Calculations on Zn+Ge co-substituted AlN in the zinc blende structure (cation site fractions: Zn 16.7%, Ge 16.7%) (fully relaxed, single Al₃₂Zn₈Ge₈N₄₈ SQS) with HSE06 on r2SCAN+rVV10 geometries (remark: this method missed its lab check) yield a calculated VBM–CBM gap (counting any defect levels) of 3.6 eV. Calculations on a bilayer of WSiGeN4 (N-Si-N-W-N-Ge-N from the bottom) on WSiGeN4 (N-Ge-N-W-N-Si-N from the bottom) in AbBcBbA CbBaBbC stacking (stacking sequence read from the bottom up, capital letters denote anions) with DFT-LDA (remark: not checked against measurements) yield a calculated VBM–CBM gap of 1.6 eV. Calculations on In-doped antipolar orthorhombic Pbca HfO₂ with 6.25% In on the cation sites and 1.56% charge-compensating O vacancies on the O sites (Hf₃₀In₂O₆₃ SQS supercell, one configuration, matched to the polar phase's (111) plane at 0% biaxial strain, own lowest-energy orientation) with DFT-LDA (remark: not checked against measurements) yield a calculated VBM–CBM gap (counting any defect levels) of 3.7 eV. With HSE06 on r2SCAN+rVV10 geometries, we obtain for ZrO₂:Y,H (P21/c monoclinic) with 3.12% cation-site Y and 1.56% anion-site H (fully relaxed, single Zr₃₁YO₆₃H SQS) (remark: not checked against measurements) a calculated VBM–CBM gap (counting any defect levels) of 5.3 eV. With DD-PBE0 on r2SCAN+rVV10 geometries, we obtain for rutile TiO2 with 1 Sc for Ti and 1 Sb for Ti in 16 formula units (lowest arrangement found, stress-free, space group Fmm2) (remark: not checked against measurements; its symmetry isn't settled) a calculated VBM–CBM gap of 3.1 eV. With HSE06 on r2SCAN+rVV10 geometries, we obtain for La-doped Pbcn HfO₂ with 6.25% of the cation sites substituted, charge-compensating vacancies on 1.56% of the O sites and additional uncompensated vacancies on 3.12% of the O sites (fully relaxed, single Hf₃₀La₂O₆₁ SQS) (remark: not checked against measurements; an electronic state is unsure) a calculated VBM–CBM gap (counting any defect levels) of 1.0 eV. Calculations on layered hexagonal (held flat) AlN with Ga on 16.7% of the cation sites and Lu on 16.7% of the cation sites (stress-free, one quasi-random Al32Ga8Lu8N48 cell) with HSE06 on r2SCAN+rVV10 geometries (remark: this method missed its lab check) yield a calculated VBM–CBM gap (counting any defect levels) of 3.4 eV. With r2SCAN+rVV10, we obtain for GaN in the flat-layer P6_3/mmc-type hexagonal structure (planarity imposed), with Sr on 4.17% and Zr on 4.17% of cation sites (fully relaxed, single Ga₄₄Sr₂Zr₂N₄₈ SQS) (remark: the same calculation in HSE06 missed its lab check) a calculated VBM–CBM gap (counting any defect levels) of 1.7 eV. With r2SCAN meta-GGA, we obtain for layered hexagonal (held flat) Al0.67Sc0.33N with Mg on 2.08% of the cation sites and Si on 2.08% of the cation sites (stress-free, one quasi-random Al30Sc16SiMgN48 cell) (remark: the same calculation in HSE06 missed its lab check) a calculated VBM–CBM gap (counting any defect levels) of 2.1 eV. With r2SCAN+rVV10, we obtain for antipolar orthorhombic (Pbca) Hf0.5Zr0.5O2 with Ho on 12.5% of the cation sites and compensating vacancies on 3.12% of the O sites (stress-free, one quasi-random Hf14Zr14Ho4O62 cell) (remark: not checked against measurements; 4f levels left out) a calculated VBM–CBM gap (counting any defect levels) of 4.2 eV. Calculations on polar orthorhombic (Pca21) Hf₀.₅Zr₀.₅O₂ with Zn on 3.12% of the cation sites and W on 3.12% of the cation sites (cell relaxed to zero stress, single Hf₁₅Zr₁₅ZnWO₆₄ SQS, lowest-energy polarization inversion path found with no imposed uniformity, 32 f.u.) with HSE06 on r2SCAN+rVV10 geometries yield a calculated VBM–CBM gap (at the transition state) of 4.2 eV. With HSE06 on r2SCAN+rVV10 geometries, we obtain for Pca2₁ HfO₂ with 6.25% Y on cation sites, compensated by vacancies on 1.56% of O sites (uniform switching through the tetragonal structure, (111) film, ε_biax = -1%, one quasirandom Hf₃₀Y₂O₆₃ cell) a calculated VBM–CBM gap (at the transition state) of 5.4 eV. Calculations on a bilayer of H-MoSTe (S-Mo-Te from the bottom) in AbA CbC stacking (stacking sequence read from the bottom up, capital letters denote anions) with optB86b-vdW (remark: not checked against measurements; rough, as the gap is nearly or fully closed) yield a calculated VBM–CBM gap of 0.1 eV. Calculations on layered hexagonal (held flat) ZnO with Y on 12.5% of the cation sites and compensating vacancies on 6.25% of the cation sites (stress-free, one quasi-random Zn39Y6O48 cell) with HSE06 on r2SCAN+rVV10 geometries (remark: this method missed its lab check) yield a calculated VBM–CBM gap (counting any defect levels) of 2.8 eV. With DD-PBE0 on r2SCAN+rVV10 geometries, we obtain for a (111) superlattice of rock-salt MgO and CaO (3 and 1 cation planes in turn, stress-free, space group R-3m) (remark: not checked against measurements) a calculated VBM–CBM gap of 7.3 eV. Calculations on TiO₂ in the rutile structure with Y on 1 of the Ti sites and Cl on 1 of the O sites in 16 formula units (lowest-energy config. found, stress = 0, SG Cm) with HSE06 on r2SCAN+rVV10 geometries (remark: not checked against measurements; the rutile cell can't hold a distortion that may lower it) yield a calculated VBM–CBM gap of 3.6 eV. With optB86b-vdW, we obtain for a bilayer of HfSSe (S-Hf-Se from the bottom) in AbC BcA stacking (stacking sequence read from the bottom up, capital letters denote anions) (remark: not checked against measurements) a calculated VBM–CBM gap of 0.6 eV. Calculations on the antipolar Pbca phase of Hf₀.₇₅Zr₀.₂₅O₂ with 6.25% Ge substitution on the cation sublattice (fully relaxed, single Hf₂₃Zr₇Ge₂O₆₄ SQS) with HSE06 on r2SCAN+rVV10 geometries (remark: not checked against measurements) yield a calculated VBM–CBM gap (counting any defect levels) of 5.2 eV. Calculations on polar α-In₂Se₃-type monolayer In₂S₃ carrying a GaSe-type AlTe monolayer on top (polarization away from AlTe (GaSe prototype), AlTe on the sixfold surface of the polar layer, 1×1 on 1×1 supercells, polar layer strained to fit) with optB86b-vdW (remark: not checked against measurements; rough, as the gap is nearly or fully closed) yield a calculated VBM–CBM gap of 0.0 eV. With HSE06 on r2SCAN+rVV10 geometries, we obtain for Pca2₁ HfO₂ with 12.5% Tb on cation sites, compensated by vacancies on 3.12% of O sites (σ = 0, Hf₂₈Tb₄O₆₂ SQS (one configuration), homogeneous P reversal through Pbcm, O anions traversing the metal planes) (remark: 4f levels left out) a calculated VBM–CBM gap (at the transition state) of 4.9 eV. Calculations on Mg+W co-substituted GaN in the zinc blende structure (cation site fractions: Mg 37.5%, W 12.5%) (fully relaxed, single Ga₂₄Mg₁₈W₆N₄₈ SQS) with r2SCAN+rVV10 (remark: the same calculation in HSE06 missed its lab check) yield a calculated VBM–CBM gap (counting any defect levels) of 1.0 eV. Calculations on Pca2₁ Hf₀.₂₅Zr₀.₇₅O₂ with 12.5% Gd on cation sites, compensated by vacancies on 3.12% of O sites (fully relaxed, single Zr₂₁Hf₇Gd₄O₆₂ SQS) with HSE06 on r2SCAN+rVV10 geometries (remark: not checked against measurements; the polar phase is strongly distorted; a more distorted form of the stress-free polar phase is lower; 4f levels left out) yield a calculated VBM–CBM gap (counting any defect levels) of 5.2 eV. With r2SCAN+rVV10, we obtain for rock salt ZnO with Zr on 2.08% of the cation sites and compensating vacancies on 2.08% of the cation sites (stress-free, one quasi-random Zn46ZrO48 cell) (remark: the same calculation in HSE06 missed its lab check) a calculated VBM–CBM gap (counting any defect levels) of 1.6 eV. With GGA-PBEsol, we obtain for orthorhombic Sr₅Hf₄O₁₃ [Cmc2₁] (remark: this method missed its lab check) a calculated VBM–CBM gap of 4.2 eV. Calculations on polar orthorhombic Hf₀.₅Zr₀.₅O₂ doped with 6.25% La (cation-site basis) with both compensating (1.56%) and uncompensated (1.56%) vacancies on the O sites (fully relaxed, single Hf₁₅Zr₁₅La₂O₆₂ SQS) with HSE06 on r2SCAN+rVV10 geometries (remark: not checked against measurements) yield a calculated VBM–CBM gap (counting any defect levels) of 1.1 eV. Calculations on polar orthorhombic (Pca21) HfO₂ with Ba on 3.12% of the cation sites and Ta on 6.25% of the cation sites (fully relaxed, single Hf₂₉Ta₂BaO₆₄ SQS) with HSE06 hybrid DFT (remark: not checked against measurements) yield a calculated VBM–CBM gap (counting any defect levels) of 5.1 eV. Calculations on polar orthorhombic (Pca21) ZrO2 with Er on 6.25% of the cation sites and compensating vacancies on 1.56% of the O sites ((111) film at 0% biaxial strain, one quasi-random Zr30Er2O63 cell, lowest unconstrained path found for polarization reversal in 32 formula units) with HSE06 on r2SCAN+rVV10 geometries (remark: 4f levels left out) yield a calculated VBM–CBM gap (at the transition state) of 5.3 eV. Calculations on wurtzite AlN with Sr on 8.33% of the cation sites and Sn on 8.33% of the cation sites (stress-free, one quasi-random Al40Sr4Sn4N48 cell, lowest unconstrained path found for polarization reversal in 48 formula units) with HSE06 on r2SCAN+rVV10 geometries yield a calculated VBM–CBM gap (at the transition state) of 2.8 eV. Calculations on polar orthorhombic (Pca21) HfO2 with uncompensated vacancies on 1.56% of the O sites (clamped to the polar phase's (001) plane at 0% biaxial strain, in its own lowest orientation, Hf32O63 cell) with r2SCAN+rVV10 (remark: not checked against measurements) yield a calculated VBM–CBM gap (counting any defect levels) of 2.1 eV. Calculations on wurtzite ZnS containing 4.17 at.% magnesium relative to total cations (fully relaxed, single Zn₄₆Mg₂S₄₈ SQS) with HSE06 hybrid DFT (remark: this method missed its lab check) yield a calculated VBM–CBM gap (counting any defect levels) of 3.4 eV. With HSE06 on r2SCAN+rVV10 geometries, we obtain for monolayer TaOBr₂ in the NbOI₂ structure (polar initial guess, then relaxed) (remark: not checked against measurements; it has no polar well) a calculated VBM–CBM gap of 1.9 eV. With r2SCAN meta-GGA, we obtain for Pca2₁ HfO₂ with 6.25% Sc on cation sites, compensated by vacancies on 1.56% of O sites (Hf₃₀Sc₂O₆₃ SQS supercell, one configuration, matched to the polar phase's (001) plane at +1% biaxial strain, own lowest-energy orientation) (remark: not checked against measurements) a calculated VBM–CBM gap (counting any defect levels) of 4.0 eV.